AlTa2Nb4 [C2/m]
functional: PET-OMat-S (machine-learned potential)
lowest optical phonon at the zone centre (negative if imaginary): 83.89 cm⁻¹

ScTi2As [Cmcm]
functional: MACE-MPA-0 (machine-learned potential)
lowest optical phonon at the zone centre (negative if imaginary): 100.9 cm⁻¹

CoNi2Sn8 [P-1]
functional: DFT-PBEsol
lowest optical phonon at the zone centre (negative if imaginary): 41.55 cm⁻¹

HfZr2S3Se3 [Cm]
functional: PET-OMat-S+D3(BJ) (machine-learned potential)
lowest optical phonon at the zone centre (negative if imaginary): 58.64 cm⁻¹

Ta2VSiC4 [P3m1]
functional: PET-OMat-S (machine-learned potential)
lowest optical phonon at the zone centre (negative if imaginary): 48.77 cm⁻¹

PtZr2S3Se3 [R3]
functional: MACE-MPA-0+D3(BJ) (machine-learned potential)
lowest optical phonon at the zone centre (negative if imaginary): 45.98 cm⁻¹

CoAgSn6 [R-3]
functional: DFT-HSE06
lowest optical phonon at the zone centre (negative if imaginary): 31.08 cm⁻¹

Ba2SrRuO6 [Fm-3m]
functional: PET-OMat-S (machine-learned potential)
lowest optical phonon at the zone centre (negative if imaginary): -97.16 cm⁻¹

YNi4GaAl2 [R-3m]
functional: MACE-MPA-0 (machine-learned potential)
lowest optical phonon at the zone centre (negative if imaginary): 96.05 cm⁻¹

LaFe2C2 [I4/mmm]
functional: DFT-PBEsol
lowest optical phonon at the zone centre (negative if imaginary): 105.0 cm⁻¹

Ni4In2SnSb [Pm]
functional: MACE-MPA-0 (machine-learned potential)
lowest optical phonon at the zone centre (negative if imaginary): 75.87 cm⁻¹

CoPt5 [P4/mmm]
functional: EAM (force field)
lowest optical phonon at the zone centre (negative if imaginary): 55.94 cm⁻¹

arsenic(III) chloride [R-3], external pressure of 3 GPa
functional: rev-vdW-DF2
lowest optical phonon at the zone centre (negative if imaginary): 78.23 cm⁻¹

Ag5Ge [R32]
functional: MACE-MPA-0 (machine-learned potential)
lowest optical phonon at the zone centre (negative if imaginary): 50.67 cm⁻¹

ZrTiCu [Cmmm]
functional: PET-OMat-S (machine-learned potential)
lowest optical phonon at the zone centre (negative if imaginary): 68.53 cm⁻¹

LiNbTe2 [P63/mmc]
functional: DFT-PBEsol
lowest optical phonon at the zone centre (negative if imaginary): 36.43 cm⁻¹

Nb3Mo2VC2N4 [Cm]
functional: MACE-MPA-0 (machine-learned potential)
lowest optical phonon at the zone centre (negative if imaginary): 85.24 cm⁻¹

Al4N3P [Cm]
functional: DFT-PBEsol
lowest optical phonon at the zone centre (negative if imaginary): 140.6 cm⁻¹
onset of strong absorption (10 per μm): 3.630 eV
reflectance at 589 nm: 22.12 %
refractive index at 589 nm: 2.766
extinction coefficient at 589 nm: 0.152
refractive index at 193 nm: 2.631

NbWMoCo5 [Amm2]
functional: DFT-PBEsol
lowest optical phonon at the zone centre (negative if imaginary): 93.12 cm⁻¹

K2H4SnS2O10 [P-1]
functional: MACE-MPA-0 (machine-learned potential)
lowest optical phonon at the zone centre (negative if imaginary): -39.81 cm⁻¹

Mn3FeHg2Al2 [Fmmm]
functional: DFT-r2SCAN
remark: doubtful
lowest optical phonon at the zone centre (negative if imaginary): 68.09 cm⁻¹

Hf2MnCo3 [P63/mmc]
functional: PET-OMat-S (machine-learned potential)
remark: not the ground state
lowest optical phonon at the zone centre (negative if imaginary): 61.84 cm⁻¹

ordered TiPdCuGa0.5Al0.25In0.25 [I-42m]
functional: PET-OMAD-S (machine-learned potential)
lowest optical phonon at the zone centre (negative if imaginary): 52.71 cm⁻¹

In3Ga4BP8 [P3m1]
functional: PET-OMAD-S (machine-learned potential)
lowest optical phonon at the zone centre (negative if imaginary): 31.14 cm⁻¹

Ag2PdO2 [Immm], -1% biaxial strain in the (010) plane
functional: DFT (LDA)
lowest optical phonon at the zone centre (negative if imaginary): 34.50 cm⁻¹

PdAuSn6 [R-3]
functional: SevenNet-0 (machine-learned potential)
lowest optical phonon at the zone centre (negative if imaginary): 31.65 cm⁻¹

MnRh2S4 [Fd-3m]
functional: vdW-DF2
lowest optical phonon at the zone centre (negative if imaginary): 118.8 cm⁻¹

Hg3Zn5S5Se3 [P3m1]
functional: MACE-MPA-0 (machine-learned potential)
lowest optical phonon at the zone centre (negative if imaginary): 14.21 cm⁻¹

NiAlSn [F-43m]
functional: MACE-MPA-0 (machine-learned potential)
lowest optical phonon at the zone centre (negative if imaginary): 194.5 cm⁻¹

AgCu7 [R-3m]
functional: EAM (force field)
lowest optical phonon at the zone centre (negative if imaginary): 31.04 cm⁻¹

FeCu7 [I4/mmm]
functional: EAM (force field)
lowest optical phonon at the zone centre (negative if imaginary): 120.2 cm⁻¹

Ni4VSi3 [Cmm2]
functional: DFT-r2SCAN
lowest optical phonon at the zone centre (negative if imaginary): 85.90 cm⁻¹